bond scission in adsorbed SiH2F2 yielding SiHF2* + H* on the Si/Ti-terminated (131) plane of the C54 polymorph of TiSi2 (Miller indices for a < b < c) by harmonic transition-state theory on r²SCAN+rVV10//rev-vdW-DF2 (remark: the same calculation in rev-vdW-DF2 missed its lab check on barriers) → log10 of the forward rate constant in s⁻¹ (200 °C) 13.0, log10 of the forward rate constant in s⁻¹ (300 °C) 13.1, log10 of the forward rate constant in s⁻¹ (400 °C) 13.1, log10 of the backward rate constant in s⁻¹ (300 °C, per site at unit coverages) 8.3, log10 of the reaction probability per collision from the gas (300 °C) 0.0
gaseous pyrrolidine by ωB97M-V//ωB97X-D3(BJ) → N 2p share of the orbital emptied by vertical ionization 71 %, C 2p share of the orbital emptied by vertical ionization 14 %, H 1s share of the orbital emptied by vertical ionization 6 %, N 2s share of the orbital emptied by vertical ionization 5 %, root-mean-square radius of the orbital emptied by vertical ionization 1.4 Å
single Sb atom on free-standing graphene with an O-doped divacancy (4 rim C atoms replaced by O) by rev-vdW-DF2 on r²SCAN+rVV10 geometries (remark: the same calculation in r2SCAN+rVV10 missed its lab check) → binding energy (at its deepest site, against the free atom, positive if bound) 0.19 eV, energy relative to the free atom (at the transition state for passing through) 1.26 eV, energy relative to an adatom on the pristine sheet (at its deepest site) -0.01 eV, energy relative to an adatom on the pristine sheet (at the transition state for passing through) 1.44 eV
aqueous conversion of [Ag(H2O)5]⁺ (trigonal bipyramidal, singlet) to [Ag(H2O)3]⁺ (trigonal planar, singlet), reaction balanced with liquid water by r²SCAN-D4/SMD//B3LYP-D4 with no outer waters (remark: not checked against measurements; a structure keeps a stray imaginary mode) → standard Gibbs energy change at 25 °C 1.0 kJ/mol
gaseous [Mo(OMe)4]2 by PBE0-D3(BJ) (remark: a ground state's spin is unsure) → dipole moment 0.02 D, HOMO energy -4.99 eV, calculated HOMO-LUMO gap 3.79 eV, zero-point energy 882.5 kJ/mol, standard entropy at 298 K 792 J/(mol K), harmonic wavenumber of the strongest infrared band 1089 cm-1
interstitial O in amorphous In-Zn oxide (In:Zn = 1:5), at a site where it rests at charge 0 as a peroxide ion, with O bonded to In at 2.13 Å, In at 2.44 Å, and O bonded to Zn at 1.97 Å, Zn at 2.07 Å, In at 2.22 Å by r2SCAN (remark: a learned potential made the glass; not checked against measurements, and a related check on crystals missed; one site in one model) → transition level above valence band (0/-2) 0.24 eV
the reaction Cu(acac)2* → Cu(CH3C(O)CHC(CH2)O)(acac)* + H* on Al-terminated θ-CuAl2(001) precovered with 3.8 CH3 per nm², 1.83 nm² cell, acac: acetylacetonate by RPBE//rev-vdW-DF2 (remark: the surface itself rearranges; the search may have missed a lower arrangement of the layer; the clean surface's value is doubtful) → energy of the transition state less that on the clean surface, both relative to the gas 1.34 eV
Ru(0001) slab with an ordered (2×2) overlayer of O adatoms in threefold hcp positions (¼ monolayer), Cl atom (in BCl2; bonded to B) of reacted BCl3 (split into BCl2 (on O and Ru) and Cl (on Ru)), adsorption density 0.99 nm⁻² by r²SCAN ΔSCF on r²SCAN+rVV10 geometries (remark: its lab check passed, but had no case like this; other products may be lower) → core-level Cl 2p3/2 binding energy (from the Fermi level, calibrated to one measured line) 199.62 eV